| Formula | Symmetry | Method | Theoretical minimum direct band gap [eV] |
|---|---|---|---|
| V2MnCdO7 | C2, monoclinic | DFT-HSE06 | 2.98 |